First-principles data

## gaseous MgCl(NMe2)
PBE0-D3(BJ) results
dipole moment μ: 1.82 D
orbital energy of the HOMO: -5.75 eV
calculated HOMO–LUMO gap: 4.41 eV
vibrational zero-point energy: 215.9 kJ mol⁻¹
S°(298 K): 352 J/(mol K)
calculated harmonic wavenumber of the strongest IR absorption band: 2944 cm^-1